Computed values

compound	space group	system	method	remark	ΔE_sub [eV]
In3GaAl3N7	R3m	carbon substituting for nitrogen (C_N) (site 3 of 7), 1 in 21	PET-OMat-S (machine-learned potential)	-	3.24
Hf3CuGa3	C2/m	Zr substituting for Hf (9-fold site), 1 in 18	r2SCAN meta-GGA	-	-0.25
NiRh2O4	I4_1/amd	bromine substituting for oxygen (Br_O), 1 in 16	GGA-PBEsol	-	2.26
TaMn4Rh	F-43m	ruthenium substituting for rhodium (Ru_Rh), 1 in 4	r2SCAN meta-GGA	-	0.11
Y4C5	Pbam	La substituting for Y (5-fold site), 1 in 16	HSE06 hybrid DFT	-	0.47
Zr2BiAs	P6_3/mmc	cadmium substituting for bismuth (Cd_Bi), 1 in 8	r2SCAN+SOC	-	1.80
Hf5Ge3	P6_3/mcm	cobalt substituting for germanium (Co_Ge), 1 in 12	r2SCAN meta-GGA	doubtful	1.84
Ba2Ta5O9	P4/mmm	sulfur substituting for oxygen (S_O) (site 1 of 4), 1 in 18	TM	doubtful: it includes the strain energy of another functional's geometry	5.28